First-principles data

Mg2Zn2Ga3 (space group C2/m) by r2SCAN => average Bader charge of Mg 1.55 e, average Bader charge of Zn -0.95 e, average Bader charge of Ga -0.40 e
KSc$_{3}$Te$_{5}$ (space group C2/m) by r2SCAN+rVV10 => V$_{zz}$(K) -0.87 ×10²¹ V/m², quadrupole asymmetry parameter for potassium 0.28, magnitude of the K quadrupole coupling constant 1.27 MHz, highest zero-field quadrupole resonance frequency of the K nuclei 0.641 MHz
ScPtAs (space group P$\bar{6}$2m) by r2SCAN => N(E$_{F}$) 0.099 per eV per atom
Na4CePu3S8 (space group R-3m) by r2SCAN => average volume per atom 24.1 Å³/atom
CsFeHfS$_{3}$ (space group P$\bar{1}$) by r2SCAN => d$_{NN}$(Fe–S) 2.32 Å, d$_{NN}$(Hf–S) 2.54 Å, d$_{NN}$(Cs–S) 3.44 Å
Ba$_{4}$CrNb$_{3}$O$_{12}$ (space group Im$\bar{3}$m) by r2SCAN+U => bare intraband plasma frequency ħω_p 2.31 eV, lowest bulk plasmon energy 1.44 eV, spectral width of the transmission window above the plasmon 0.00 eV, fraction of incident sunlight absorbed by an opaque specimen 77 %, luminous transmittance of a 10 nm thick film 95 %, average interband ε₂ between 800 and 2500 nm 5.4
ZrBr$_{2}$Cl$_{2}$ (space group P2/c) by r2SCAN+rVV10 => mean Bader atomic volume of zirconium 12.4 Å^3, mean Bader atomic volume of bromine 39.0 Å^3, mean Bader atomic volume of chlorine 29.8 Å^3
Co$_{3}$AlSi$_{5}$ (space group C2/c) by r2SCAN (remark: metallic, and in good metals electrons carry most of the heat) => Pugh's ductility index (B/G) 2.89, longitudinal sound velocity v$_{L}$ 7.32 km/s, S-wave velocity V$_{S}$ 3.57 km/s, average elastic wave velocity v$_{m}$ 4.01 km/s, Debye temperature 509 K, lower limit of lattice thermal conductivity 1.5 W m⁻¹ K⁻¹
ScNiGaN (space group P4/nmm) by r2SCAN => 3d-projected local density of states at the Fermi level per eV per scandium atom 0.33, 3d-projected local density of states at the Fermi level per eV per nickel atom 0.62, 4s-projected local density of states at the Fermi level per eV per gallium atom 0.10, 4p-projected local density of states at the Fermi level per eV per gallium atom 0.20, 2p-projected local density of states at the Fermi level per eV per nitrogen atom 0.054
Ag$_{5}$IO$_{6}$ (space group R$\bar{3}$c) by r2SCAN shifted to the HSE06 gap => refractive index at 589 nm (E ⊥ c) 2.67, refractive index n$_{c}$ at 589 nm 2.54
Sc$_{2}$CuAl$_{9}$ (space group P4/mmm) by r2SCAN => single-crystal elastic constant C11 165 GPa, single-crystal elastic constant C12 62.1 GPa, single-crystal elastic constant C13 61.4 GPa, single-crystal elastic constant C33 159 GPa, single-crystal elastic constant C44 66.4 GPa, single-crystal elastic constant C66 66.5 GPa
Hf4GeAs7 (space group Pm) by r2SCAN => Hf 5d PDOS per atom integrated over occupied states 3.1, occupied Hf 5d band center relative to the Fermi level -3.17 eV, Ge 4s PDOS per atom integrated over occupied states 1.4, occupied Ge 4s band center relative to the Fermi level -8.51 eV, Ge 4p PDOS per atom integrated over occupied states 2.7, As 4s PDOS per atom integrated over occupied states 1.6
YRh$_{3}$ (space group R$\bar{3}$m) by r2SCAN => average Bader charge of Y 1.74 e, average Bader charge of Rh -0.58 e
Rb$_{2}$NaCdCl$_{5}$ (space group Cmc2$_{1}$) by HSE06 => calculated lowest direct bandgap 4.92 eV, calculated E$_{g}$^SOC 4.91 eV
Cu3AgZn4 (space group P4/mmm) by r2SCAN => average volume per atom 13.2 Å³/atom
YRu (space group P6$_{3}$/mmc), Ru-99 Mossbauer data by r2SCAN => Ru Mössbauer shift δ (w.r.t. Ru metal) 0.40 mm/s, Ru quadrupole interaction eQV_zz 0.77 mm/s, V$_{zz}$(Ru) 9.97 ×10²¹ V/m², quadrupole asymmetry parameter for ruthenium 0.00
NbMn$_{2}$P$_{12}$ (space group C2/c) by r2SCAN shifted to the HSE06 gap => n$_{∞}$ 4.05, optical permittivity ε$_{opt}$ 16.4, refractive index n (λ = 589 nm) 4.28, birefringence in the long-wavelength limit 0.097, optical anisotropy Δn (589 nm) 0.122, photon energy hν at the 1 per micron onset of direct absorption 1.25 eV
Zr$_{6}$CuO (space group P$\bar{1}$) by r2SCAN => worst-axis ρ$_{0λ}$ 29.4 ×10⁻¹⁶ Ω m²
CoNi$_{5}$Pt$_{6}$ (space group Cmmm) by r2SCAN => worst-axis ρ$_{0λ}$ 7.21 ×10⁻¹⁶ Ω m², degree of transport spin polarisation 28 %
Nd2HfS5 (space group Pnma) by r2SCAN shifted to the HSE06 gap => n$_{a}$(589 nm) 2.98, b-axis refractive index at 589 nm 3.06, refractive index n$_{c}$ at 589 nm 2.96
FeAu$_{3}$O$_{6}$ (space group C2/m) by r2SCAN+U shifted to the HSE06 gap => refractive index at 589 nm for light polarized at 44° to a 2.36, b-axis refractive index at 589 nm 2.94, principal refractive index at 589 nm (axis inclined 45° to c) 2.94
Y2Ru2Zn3 (space group C2/m) by r2SCAN => absorption cross section per unit volume of a small sphere in water from 400 to 700 nm 15 μm²/μm³, absorption cross section per unit volume of a small sphere in water from 700 to 1350 nm 5.3 μm²/μm³
B20-type RhGe by r2SCAN => absorption cross section per unit volume of a small sphere in water from 400 to 700 nm 10 μm²/μm³, absorption cross section per unit volume of a small sphere in water from 700 to 1350 nm 5.0 μm²/μm³
Na$_{3}$Cu$_{2}$O$_{4}$ (space group P2$_{1}$/c) by r2SCAN => b-axis electron effective mass 0.61 m₀, electron effective mass m$_{e}$* at 6° from a 1.2 m₀, electron m* at 6° relative to the a–b plane normal 8.0 m₀